Simulation summary

[r2SCAN+D3(BJ)] NbHf₂Te₆ [No. 162], P3̄1m ordered phase, 67% dissimilar pairs: lattice parameter a = 6.681 angstrom, c-axis lattice parameter = 6.758 angstrom, calculated density = 7.726 g/cc, mean distance to the closest neighbouring atom = 2.834 angstrom
[r2SCAN] Al₂Pt₃Mg₃ [No. 71]: DOS within ~0.2 eV of EF = 0.269 states/eV per atom